First-principles data

crystal	space group	functional	elastic stiffness constant C44 [GPa]	Poisson's ratio (Hill)	longitudinal wave speed cL in a polycrystal [km s⁻¹]	shear sound speed (polycrystalline) [km s⁻¹]	Debye temperature from elastic wave velocities [K]
Sc5Sb4S	I4/mmm	PET-OMat-S (machine-learned potential)	23.35	0.276	4.720	2.625	301.3
Fe6SnSi	P4/mmm	MACE-MPA-0 (machine-learned potential)	109.4	0.337	5.789	2.872	414.2